Q: What does HSE06, of the electrons alone, at long wavelengths give for O6 Ti1 Zr2 (space group P42/mnm)?
A: The birefringence is 0.134 and the refractive index is 2.198.

Task: estimate the HSE06 hybrid DFT result for O2 Se1 (space group Pna21).
Answer: calculated least direct gap 4.43 eV and calculated band gap with spin-orbit coupling 4.22 eV

Task: estimate the r2SCAN meta-GGA result for Sr3N (space group R-3c).
Answer: net moment 0.0 μB/atom

Q: What does r2SCAN meta-GGA give for O5 Ti3 (space group C2/m)?
A: The density is 4.35 g/cm³, the energy above competing phases is 18 meV/atom, the cohesive energy is 6.75 eV/atom and the states at Fermi level is 0.20 per eV per atom.
Measurements on it find a density of 4.24 g/cm³ (298 K) and a cohesive energy of 6.5978 eV per atom (monoclinic, 0 K).

Q: What does Boltzmann equation in r2SCAN+U give for B2 Ge1 Ni1 O6 (space group R-3) (temperature: 300)?
A: The mean width of the phonons, as a share of their frequency, at 300 K by the Boltzmann equation in r2SCAN+U is 0.85 % and the share of the lattice thermal conductivity that is tunnelling between modes at 300 K by the Boltzmann equation in r2SCAN+U is 1.29 %.

Task: estimate the r2SCANh result for Bi2 O9 Ti3 (space group P3c1).
Answer: volume 13 Å³/atom

Task: estimate the r2SCAN meta-GGA result for Li1 Nb2 O4 (space group P-3m1).
Answer: net moment 0.0 μB/atom

Task: estimate the r2SCAN+rVV10 result for Mg1 Sb1 (space group Pbca).
Answer: density 4.29 g/cm³, energy above competing phases 44 meV/atom and cohesive energy 2.67 eV/atom

Q: What does r2SCAN meta-GGA give for the (001) surface of C54 TiSi2 (space group Fddd)?
A: The work function is 3.6 eV.
In the lab, TiSi2 (Fddd) shows a work function of 3.95 eV.

Q: What does r2SCAN meta-GGA give for K1 Te2 Y1 (space group R-3m)?
A: The volume is 36 Å³/atom.

Q: What does Boltzmann equation in PET-MAD, on a structure that the potential relaxed and DFT didn't give for As8 Ba11 Si1 Sn1 (space group Iba2) (temperature: 300)?
A: The share of the lattice thermal conductivity that is tunnelling between modes at 300 K by the Boltzmann equation in a learned potential is 59.72 %, the share of the heat-carrying phonons' scattering that is by four-phonon collisions at 300 K by the Boltzmann equation in a learned potential is 12.5 %, the free path beyond which half of the heat is carried at 300 K by the Boltzmann equation in a learned potential is 11.0 nm, the lattice thermal conductivity along a at 300 K by the Boltzmann equation in a learned potential is 0.35 W/(m K), the lattice thermal conductivity along b at 300 K by the Boltzmann equation in a learned potential is 0.31 W/(m K) and the lattice thermal conductivity along c at 300 K by the Boltzmann equation in a learned potential is 0.33 W/(m K).

Q: What does r2SCAN meta-GGA give for C4 Hf1 N1 Nb4 (space group I4/mmm)?
A: The density is 8.95 g/cm³, the energy above competing phases is 12 meV/atom, the cohesive energy is 7.62 eV/atom and the states at Fermi level is 0.39 per eV per atom.

Task: estimate the r2SCAN meta-GGA result for Hf3 La4 O12 (space group R-3).
Answer: volume 14 Å³/atom

Task: estimate the r2SCAN+rVV10 result for Hg9Al2Ge4F24 (space group P-3).
Answer: density 7.73 g/cm³, energy above competing phases 26 meV/atom, cohesive energy 3.60 eV/atom and states at Fermi level 0.06 per eV per atom

Task: estimate the r2SCAN meta-GGA result for LiZnInAsP (space group Pmm2).
Answer: energy of formation -0.5 eV/atom

Q: What does r2SCAN meta-GGA give for AlCP2N3 (space group P21/m)?
A: The energy of formation is -0.6 eV/atom.

Q: What does HSE06 hybrid DFT give for Au1 Cu1 Si1 Te4 Zn1 (space group I-4)?
A: The energy of formation is -0.3 eV/atom.

Q: What does r2SCAN meta-GGA give for Ag1 Cs2 (space group P21/m) (spin-orbit: if heavy)?
A: The logarithmic mean energy of the phonons that couple in r2SCAN, with any correction for spin-orbit coupling is 3.5 meV and the product of λ and the phonons' mean square energy is 3 meV².

Q: What does AMSET without the carriers' screening of phonons (r2SCAN's bands fitted to HSE06's, with spin-orbit coupling) give for SrNb2Se4 (space group Pbcm) (temperature: 600, bands: hse06, carriers: holes, doping: 19)?
A: The mobility of holes at 600 K by AMSET is 36 cm²/(V s), the mobility of holes at 600 K by AMSET along the second-best axis is 41 cm²/(V s), the share of polar phonons in the pure crystal's scattering of holes at 600 K is 93 %, the rate at which polar phonons scatter holes in the pure crystal at 600 K is 74.7 per ps, the mobility with 10¹⁹ holes per cm³ at 600 K by AMSET is 29 cm²/(V s) and the conductivity with 10¹⁹ holes per cm³ at 600 K by AMSET is 46 S/cm.

Q: What does r2SCAN meta-GGA give for C1 Ta1(01-18) surface (space group R-3m)?
A: The surface energy is 2.6 J/m2.
In the lab, C1 Ta1 (phase not stated) shows a mean surface energy of 1.29 J/m² (1373 K).

Q: What does AMSET without the carriers' screening of phonons (r2SCAN's bands fitted to HSE06's, with spin-orbit coupling) give for Ga1 Te1 (space group P-3m1) (temperature: 600, bands: hse06, carriers: holes, doping: 19)?
A: The share of polar phonons in the pure crystal's scattering of holes at 600 K is 82 %, the rate at which polar phonons scatter holes in the pure crystal at 600 K is 51.9 per ps and the Seebeck coefficient with 10¹⁹ holes per cm³ at 600 K by AMSET is 248 μV/K.

Task: estimate the r2SCAN meta-GGA result for B16 Dy3 Mn4 Na1 (space group Pm).
Answer: bulk modulus 192 GPa

Q: What does r2SCAN+rVV10 give for Cd1 S1 Se1 Sr1(10-14) surface (space group R3m)?
A: The surface energy is 0.5 J/m2.

Task: estimate the r2SCAN meta-GGA result for Al1 Li1 N16 Si7 W4 (space group R3m).
Answer: density 6.33 g/cm³, energy above competing phases 22 meV/atom and cohesive energy 6.16 eV/atom